Simulation summary

BaMg3TiN4 [Cm], Al on Ti's site by r2SCAN with HSE06 band edges (remark: further charges may be stable) => full width at half maximum of the emission band at 300 K for electron capture at charge 0 0.42 eV
Cu2CdGeTeSe3 [Cm], Co replacing Cu by r2SCAN+rVV10 with HSE06 band edges (remark: further charges may be stable) => emission FWHM at 300 K for hole capture in charge state 0 0.22 eV
monoclinic ZrO2 [P21/c], B on Zr's site by DD-RSH-CAM => full width at half maximum of the emission band at 300 K for electron capture at charge 0 0.80 eV
Mg2GeO4 [Imma], Li replacing Mg, site 4e at 0 0.25 0.64 by r2SCAN with HSE06 band edges (remark: further charges may be stable) => full width at half maximum of the emission band at 300 K for electron capture at charge 0 0.76 eV
TiAs2O7 [C2/c], native As interstitial by r2SCAN with HSE06 band edges (remark: further charges may be stable) => emission FWHM at 300 K for hole capture in charge state +1 0.73 eV
Ba3Ca2Si2N6 [C2/c], Cr on Ca's site by r2SCAN with HSE06 band edges (remark: further charges may be stable) => full width at half maximum of the emission band at 300 K for electron capture at charge +2 0.58 eV
ScAl7N8 [Cm], Tm on Sc's site by HSE06 => full width at half maximum of the emission band at 300 K for electron capture at charge +1 0.59 eV
Ba2Hf3O8 [C2/m], Hf vacancy, site 4h at 0 0.26 0.5 by r2SCAN with HSE06 band edges (remark: further charges may be stable) => full width at half maximum of the emission band at 300 K for electron capture at charge -3 0.69 eV